Task: estimate the HSE result for a Se substitutional on N in rhombohedral NOZr6 (R-3) (1 of 4 replaced).
Answer: average DOS within approximately ±0.4 eV of the Fermi level 0.384 states/eV per atom

Q: What does r2SCAN+D3(BJ) give for a neutral S-site vacancy (site 4 of 4) in orthorhombic MoNb2S8Zr (Imm2) (calculated in a cell of 24 atoms)?
A: The average DOS within approximately ±0.4 eV of the Fermi level is 0.554 states/eV per atom.

Task: estimate the BEEF-vdW result for a Fe substitutional on Pt in tetragonal Pt2SnY2 (P4/mbm) (1 of 12 replaced).
Answer: average DOS within approximately ±0.4 eV of the Fermi level 0.569 states/eV per atom, spin polarization P close to the Fermi level -12.07 %, net spin magnetisation per cell 1.888 μB and maximum local spin moment 2.142 μB

Task: estimate the r2SCAN+rVV10 result for In substituting for Al in Rh2PtAl (I-4m2) (1 in 8).
Answer: average DOS within approximately ±0.4 eV of the Fermi level 0.961 states/eV per atom

Q: What does rev-vdW-DF2 give for monoclinic AsS2Sb2 (C2/m)?
A: The average DOS within approximately ±0.4 eV of the Fermi level is 0.047 states/eV per atom.

Q: What does HSE give for a Ge substitutional on Bi in tetragonal AgBiMg (P4/nmm) (1 of 8 replaced)?
A: The average DOS within approximately ±0.4 eV of the Fermi level is 0.183 states/eV per atom.

Q: What does rev-vdW-DF2 give for 2Ha-tantalum diselenide?
A: The average DOS within approximately ±0.4 eV of the Fermi level is 0.665 states/eV per atom.

Q: What does r²SCAN give for an Au substitutional on Ag (next to 12 Ag) in rhombohedral Ag4Pt (R-3m) (1 of 28 replaced)?
A: The average DOS within approximately ±0.4 eV of the Fermi level is 0.315 states/eV per atom.

Task: estimate the r²SCAN result for neutral antisite Cu on the Fe sublattice in tetragonal CuFe2Hf3 (P4/mmm) (calculated in a cell of 24 atoms) (remark: doubtful: the cells may be in different spin or electronic states, so their differences needn't come from the stated change).
Answer: average DOS within approximately ±0.4 eV of the Fermi level 0.680 states/eV per atom

Task: estimate the GGA-PBEsol result for a Co substitutional on Pd in tetragonal Fe2MnNi7Pd2 (P-4m2) (1 of 8 replaced).
Answer: average DOS within approximately ±0.4 eV of the Fermi level 0.834 states/eV per atom, spin polarization P close to the Fermi level -34.21 %, net spin magnetisation per cell 58.26 μB and maximum local spin moment 3.460 μB

Q: What does r2SCAN+rVV10 give for La5Pt2Sn (Fmmm)?
A: The average DOS within approximately ±0.4 eV of the Fermi level is 0.928 states/eV per atom.

Q: What does MVS give for a neutral Pd-site vacancy (site 2 of 3) in orthorhombic GePd3Y4 (Pmm2) (calculated in a cell of 32 atoms)?
A: The average DOS within approximately ±0.4 eV of the Fermi level is 0.639 states/eV per atom.

Task: estimate the WC result for W substituting for Mo (8-fold site) in Nb4Mo3Ru7 (P2/m) (1 in 6).
Answer: average DOS within approximately ±0.4 eV of the Fermi level 0.692 states/eV per atom

Q: What does HSE give for a Ti substitutional on Ca (site 3 of 3) in 5H-AlCaSi (1 of 15 replaced)?
A: The average DOS within approximately ±0.4 eV of the Fermi level is 0.269 states/eV per atom.

Q: What does GGA-PBEsol give for Cr3Si-type PtTi3?
A: The average DOS within approximately ±0.4 eV of the Fermi level is 1.216 states/eV per atom.

Task: estimate the r2SCAN+SOC result for Al substituting for Sn in TiPt6Sn (P4/mmm) (1 in 4).
Answer: average DOS within approximately ±0.4 eV of the Fermi level 0.387 states/eV per atom